formula	case	functional	remark	mean adsorption energy per adsorbate (negative if bound) (3.4 per nm²) [eV]	mean adsorption energy per adsorbate (negative if bound) (4.1 per nm²) [eV]
an adlayer of cod on Al/Cu-terminated η2-CuAl(001) (axes b < c < a)	1.48 nm² cell, cod: 1,5-cyclooctadiene	RPBE//rev-vdW-DF2	not checked against measurements; a forced packing, past saturation	0.80	1.84